{"compound": "interstitial carbon near the interface between amorphous Al₂O₃ and the underlying amorphous InGa₃Zn₂O₈", "system": "0.8 Å into the amorphous InGa3Zn2O8 from interface 2, bonded to 1 Ga + 2 O at charge +2, bonded to 1 Ga + 1 In + 1 O at charge 0", "method": "HSE06", "remark": "one site in one model", "net spin magnetic moment in charge state 0 [μB]": 0.00, "d(C–O), shortest bond of the C atom, q = 0 [angstrom]": 1.252, "net atomic charge on the C atom from IAO population analysis, charge state 0 [e]": -0.12}
{"compound": "B on C's site near the interface of SiO2 on the polar faces of 4H-SiC", "system": "1.3 Å into the 4H-SiC from interface 1, the Si face, (0001), of 4H-SiC against SiO2, at a site bonded to 4 Si", "method": "HSE06", "remark": "one site in one model", "net spin magnetic moment in charge state -1 [μB]": 0.00, "d(B–Si), shortest bond of the B atom, q = -1 [angstrom]": 1.915, "net atomic charge on the B atom from IAO population analysis, charge state -1 [e]": -1.21}
{"compound": "interstitial carbon near the interface between amorphous Al₂O₃ and the underlying amorphous InGaZn₄O₇", "system": "3.5 Å into the amorphous InGaZn4O7 from interface 2, bonded to 3 O at charge +4, bonded to 1 In + 2 O at charge +2", "method": "HSE06", "remark": "one site in one model", "net spin magnetic moment in charge state +3 [μB]": 1, "d(C–O), shortest bond of the C atom, q = +3 [angstrom]": 1.312, "net atomic charge on the C atom from IAO population analysis, charge state +3 [e]": 0.35, "largest atomic Hirshfeld spin population, on C, charge state +3 [μB]": 0.33}
{"compound": "an O vacancy with 2 N in place of 2 O beside it near the interface of orthorhombic Hf0.5Zr0.5O2(100) on amorphous SiO2", "system": "0.3 Å into the orthorhombic Hf0.5Zr0.5O2 from interface 1", "method": "HSE06", "remark": "one site in one model", "net spin magnetic moment in charge state +2 [μB]": 0.00}
{"compound": "S_O near the a-Al₂O₃/monolayer MoS₂ interface", "system": "3.6 Å into the amorphous Al2O3 from interface 1, at a site bonded to 3 Al", "method": "HSE06+D3(BJ)", "remark": "one site in one model", "net spin magnetic moment in charge state 0 [μB]": 0.00, "d(S–Al), shortest bond of the S atom, q = 0 [angstrom]": 2.198, "net atomic charge on the S atom from IAO population analysis, charge state 0 [e]": -0.44}
{"compound": "V_O with added N near the a-SiO₂/a-InGaZnO₄ interface", "system": "6.3 Å into the amorphous InGaZnO4 from interface 2", "method": "HSE06", "remark": "one site in one model", "net spin magnetic moment in charge state +3 [μB]": 0.00, "d(N–O), shortest bond of the N atom, q = +3 [angstrom]": 1.414, "net atomic charge on the N atom from IAO population analysis, charge state +3 [e]": -0.25}
{"compound": "interstitial H near the interface of amorphous Al2O3 on β-Ga2O3(-201)", "system": "4.7 Å into the amorphous Al2O3 from interface 1, bonded to 1 O at charge +1, bonded to 2 Al at charge -1", "method": "HSE06", "remark": "one site in one model", "net spin magnetic moment in charge state 0 [μB]": 1, "net atomic charge on the H atom from IAO population analysis, charge state 0 [e]": 0.06, "largest atomic Hirshfeld spin population, on H, charge state 0 [μB]": 0.47}
{"compound": "P-site vacancy close to the Al₂O₃/InP(001) interface (In-terminated substrate)", "system": "8.0 Å into the InP from interface 1, the upper cation-terminated (001) face of InP against Al2O3, at a site bonded to 4 In", "method": "HSE06", "remark": "one site in one model", "net spin magnetic moment in charge state -1 [μB]": 0.00, "nearest In–In spacing across the vacancy for q = -1 [angstrom]": 3.07}
{"compound": "N vacancy with 2 F atoms added near the interface between Si₃N₄ and the polar faces of GaN", "system": "1.4 Å into the GaN from interface 1, the Ga face, (0001), of GaN against Si3N4", "method": "HSE06", "remark": "one site in one model; the defect moves or rebonds away from this site", "net spin magnetic moment in charge state 0 [μB]": 1, "largest atomic Hirshfeld spin population, on Ga, charge state 0 [μB]": 0.34}
{"compound": "O-site N near the a-Al₂O₃/a-In₃GaZn₂O₈ interface", "system": "6.9 Å into the amorphous In3GaZn2O8 from interface 1, at a site bonded to 1 Ga + 1 In + 2 Zn", "method": "HSE06", "remark": "one site in one model", "net spin magnetic moment in charge state +5 [μB]": 0.00, "d(N–O), shortest bond of the N atom, q = +5 [angstrom]": 1.225, "net atomic charge on the N atom from IAO population analysis, charge state +5 [e]": 0.38}
{"compound": "an O vacancy near the interface of orthorhombic HfO2(100) on amorphous SiO2", "system": "5.8 Å into the orthorhombic HfO2 from interface 1, at a site bonded to 3 Hf", "method": "HSE06", "remark": "one site in one model", "net spin magnetic moment in charge state -1 [μB]": 1, "nearest Hf–Hf spacing across the vacancy for q = -1 [angstrom]": 3.37, "largest atomic Hirshfeld spin population, on Hf, charge state -1 [μB]": 0.25}
{"compound": "O-site N near the a-HfO₂/a-InGaZn₄O₇ interface", "system": "2.8 Å into the amorphous HfO2 from interface 2, at a site bonded to 3 Hf + 1 Zn", "method": "HSE06", "remark": "one site in one model", "net spin magnetic moment in charge state +3 [μB]": 0.00, "d(N–O), shortest bond of the N atom, q = +3 [angstrom]": 1.225, "net atomic charge on the N atom from IAO population analysis, charge state +3 [e]": -0.09}